Calculated properties

## MgFeRh2 (space group P4/mmm)
r²SCAN results
average QTAIM atomic volume of Mg: 5.1 Å³
average QTAIM atomic volume of Fe: 10.3 Å³
average QTAIM atomic volume of Rh: 20.4 Å³

## Sr3Pd16O32 (space group P-1)
r²SCAN results
average QTAIM atomic volume of Sr: 19.1 Å³
average QTAIM atomic volume of Pd: 11.4 Å³
average QTAIM atomic volume of O: 11.6 Å³

## CrVO4-type VPO4
r2SCAN+U results
average QTAIM atomic volume of V: 8.1 Å³
average QTAIM atomic volume of P: 2.8 Å³
average QTAIM atomic volume of O: 13.4 Å³

## magnesium aluminum oxide MgAl4O7 (space group No. 15)
r²SCAN results
average QTAIM atomic volume of Mg: 5.0 Å³
average QTAIM atomic volume of Al: 3.5 Å³
average QTAIM atomic volume of O: 16.6 Å³

## ordered ZnSe0.75S0.25 (space group No. 160)
r²SCAN results
average QTAIM atomic volume of Zn: 14.3 Å³
average QTAIM atomic volume of Se: 30.2 Å³
average QTAIM atomic volume of S: 27.6 Å³

## strontium iridium silicide SrIrSi (space group No. 64)
r²SCAN results
average QTAIM atomic volume of Sr: 20.4 Å³
average QTAIM atomic volume of Ir: 35.4 Å³
average QTAIM atomic volume of Si: 17.0 Å³

## Au7GaAl2 (space group C2/c)
r²SCAN results
average QTAIM atomic volume of Au: 21.4 Å³
average QTAIM atomic volume of Ga: 11.9 Å³
average QTAIM atomic volume of Al: 6.5 Å³

## HgI2-type ZnCl2
r2SCAN+rVV10 results
average QTAIM atomic volume of Zn: 12.4 Å³
average QTAIM atomic volume of Cl: 29.2 Å³